SnTa2O6 (Pbcn), start: r²SCAN, carriers: holes / G0W0 from r2SCAN, with spin-orbit coupling where it matters, at 300 K / G0W0 hole density-of-states effective mass: 5.17 m₀
CdZnO2 (Pmc2_1) / DFT (r2SCAN) / ρ: 6.37 g/cm3 / energy relative to competing phases: 48 meV/atom / E_coh: 3.45 eV/atom
Hf2CoCuSn2 (P-4m2) / DFT (r2SCAN) / computed energy band gap: 0.32 eV
Ni6SiO8 (Fm-3m), (211) surface / r2SCAN+U / surface energy γ: 2.08 J/m²